[RPBE] a Ga dangling bond (backed by two As and one O) near the interface of Al2O3 on cation-terminated In0.5Ga0.5As(001), 0.5 Å into the In0.5Ga0.5As from interface 2, the lower cation-terminated (001) face of In0.5Ga0.5As against Al2O3, total charge 0, reaction: Ga-H + HCl → Ga-Cl + H2 (remark: one path at one site in one model; not checked against measurements): ΔE_rxn (separated reactants → separated products) = -0.59 eV
[LC-ωPBE] Si dangling bond (two Si and one O back bonds) near the interface of La-doped HfO2/SiO2/Si(001), 0.5 Å into the Si from interface 1, the upper (001) face of Si against SiO2, total charge 0, reaction: Si• + H2 → Si-H + H (remark: one path at one site in one model; may include a change elsewhere in the stack; the same calculation in HSE06 missed its lab check): ΔE_rxn (separated reactants → separated products) = 0.78 eV
[RPBE] Ge dangling bond backed by two Si and one Ge near the interface of SiO2 on relaxed Si0.25Ge0.75(001), 0.9 Å into the Si0.25Ge0.75 from interface 1, total charge 0, reaction: Ge• + HF → Ge-F + H (remark: one path at one site in one model; an end point may not be fully relaxed; not checked against measurements): ΔE_rxn (separated reactants → separated products) = 1.27 eV
[HISS] silicon dangling bond back-bonded to three silicon atoms near the interface of Al2O3 with Si(001), 0.9 Å into the Si from interface 1, the upper (001) face of Si against Al2O3, total charge 0, reaction: Si• + HF → Si-F + H (remark: one path at one site in one model; not checked against measurements): ΔE_rxn (separated reactants → separated products) = 0.54 eV
[RPBE] Ge•(O₂Ge) dangling bond near the Ge(001)/GeO2 boundary in interface model 2, 1.1 Å into the amorphous GeO2 from interface 1, total charge 0, reaction: Ge• + HCl → Ge-Cl + H (remark: one path at one site in one model; may include a change elsewhere in the stack; not checked against measurements): ΔE_rxn (separated reactants → separated products) = 2.02 eV
[r2SCAN meta-GGA] an N dangling bond (backed by three Ga) near the interface of Al2O3 on GaN(0001), 1.1 Å into the GaN from interface 2, the N face, (000-1), of GaN against Al2O3, total charge 0, reaction: N• + H2 → N-H + H (remark: one path at one site in one model; not checked against measurements): ΔE_rxn (separated reactants → separated products) = -0.12 eV
[RPBE] Si DB backed by three O atoms near the Si(110)/SiO2 interface, 4.3 Å into the amorphous SiO2 from interface 2, total charge 0, reaction: Si• + HCl → Si-Cl + H (remark: one path at one site in one model; not checked against measurements): ΔE_rxn (separated reactants → separated products) = 0.53 eV
[RPBE] silicon dangling bond back-bonded to three silicon atoms near the interface of HfO2 with Si(001), 0.7 Å into the Si from interface 2, the lower (001) face of Si against HfO2, total charge 0, reaction: Si• + HF → Si-F + H (remark: one path at one site in one model; a carrier stays in the bands, so the reacting atoms have another charge; not checked against measurements): ΔE_rxn (separated reactants → separated products) = 0.30 eV